Computed values

tetragonal AgLaOS in P4/nmm, #129 was studied in HSE06 hybrid DFT, where its theoretical band gap equals 2.36 eV.
Within DD-r2SCANH+SOC, Rb2CuBi in Cmcm is found to have a theoretical band gap of 1.49 eV.
Within HISS, B11 CuTi (+4.5% shear, axes [100] and [001]) is found to have a theoretical band gap of 0.00 eV.
tetragonal NaO4Rb2Tc in I-4, #82 was studied in r2SCAN+D3(BJ), where its theoretical band gap equals 0.77 eV.
monoclinic K2Te5 in C2/m, #12 was studied in HSE06 hybrid DFT, where its theoretical band gap equals 0.70 eV.
tetragonal BO4V in I4_1/amd, #141 was studied in PBEsol+U, where its theoretical band gap equals 1.25 eV.
Within MS0, tetragonal Al4AuRh3 in P4/mmm, #123 is found to have a theoretical band gap of 0.00 eV.
Within HSE06 hybrid DFT, Hf2CuNi in Amm2 (on the lattice of Hf2PtNi) is found to have a theoretical band gap of 0.00 eV.
Within GAM, KBa2AsO5 in Immm is found to have a theoretical band gap of 2.15 eV.
hexagonal AsK4Na2P in P-6m2, #187 was studied in r2SCANh, where its theoretical band gap equals 1.10 eV.
hexagonal Ag2Al in P-62m, #189 was studied in r2SCAN meta-GGA, where its theoretical band gap equals 0.00 eV.
Within DSH, tetragonal AlBGa2N4 in P-42m, #111 (+0.75% shear, axes [100] and [001]) is found to have a theoretical band gap of 4.70 eV.
Within DFT-LDA, Sr3AlO in Pm-3m is found to have a theoretical band gap of 0.00 eV.
Within HSE06 hybrid DFT, orthorhombic Ga2S3 in Fddd, #70 is found to have a theoretical band gap of 1.56 eV. Experimentally, Ga2S3 (Cc) has a band gap of 3.2 eV.
Within HSE06 hybrid DFT, FeNbO4 in Pnc2 (on the lattice of ScNbO4) is found to have a theoretical band gap of 3.10 eV. In experiments on unstrained FeNbO4 (phase not stated), the optical gap is 2.05 eV (indirect, photoelectrolysis quantum efficiency).
triclinic CuLiS2Se2SnZn in P1, #1 was studied in ωB97X (remark: doubtful: the cell isn't fully relaxed), where its theoretical band gap equals 6.13 eV.
Cr2In in I4/mmm was studied in HSE06 hybrid DFT, where its theoretical band gap equals 0.00 eV.
trigonal NTi6 in P-31m, #162 (under biaxial strain of +1% in the (0001) plane) was studied in HSE06 hybrid DFT, where its theoretical band gap equals 0.00 eV.
Within HSE06 hybrid DFT, RuIr2 in P-3m1 is found to have a theoretical band gap of 0.00 eV.
Within r2SCAN meta-GGA, tetragonal Al3Ni4Zn in P4/mmm, #123 is found to have a theoretical band gap of 0.00 eV.
Within TASK, orthorhombic Cd4Se3Te in Pmm2, #25 is found to have a theoretical band gap of 1.71 eV.
Within r2SCAN+D4, monoclinic Cs5F4I in C2/m, #12 is found to have a theoretical band gap of 3.90 eV.
rhombohedral CdPbSTe in R3m, #160 was studied in HSE06 hybrid DFT, where its theoretical band gap equals 1.16 eV.
reidite-type HfO4Si was studied in HSE12s, where its theoretical band gap equals 6.97 eV. Experiment gives HfO4Si (amorphous) a band gap of 6.0 eV.